Calculated properties

r2SCAN run on zinc-blende InP (space group F-43m), Be on In's site next to a vacancy of P, charge +2, atom: P with 1 Be at 2.14 Å and 3 In at 2.57 to 2.59 Å, 2.1 Å from the defect finished: ground-state Bader charge of P = -1.15 e, Δq_Bader(P) relative to the pristine bulk = -0.33 e
r2SCAN run on zinc blende GaP (space group F-43m), Zn–H defect pair (Zn_Ga–H_i), charge 0 finished: P Bader charge (one atom, 2.4 Å from the defect center) = -0.07 e, P Bader charge (mean of 3 atoms, 2.6 Å from defect centre) = -0.81 e, Ga Bader charge (mean of 3 atoms, 3.7 Å from defect centre) = 0.80 e, Ga Bader charge (mean of 4 atoms, 3.9 Å from defect centre) = 0.80 e, Ga Bader charge (mean of 3 atoms, 4.2 Å from defect centre) = 0.79 e
r2SCAN run on hafnon (HfSiO4), N–P defect pair (N_O–P_Si), charge -2, atom: P with 1 N at 1.56 Å, 2 O at 1.63 Å and 1 Si at 2.29 Å, part of the defect finished: ground-state Bader charge of P = 2.20 e
r2SCAN run on 4H-SiC (space group P6_3mc), B–P defect pair (B_C–P_C), 4H polytype, charge 0, on the C site with 4 Si at 1.89 Å and the C site with 4 Si at 1.88 to 1.90 Å, atom: P with 4 Si at 2.14 to 2.15 Å, part of the defect finished: ground-state Bader charge of P = -2.02 e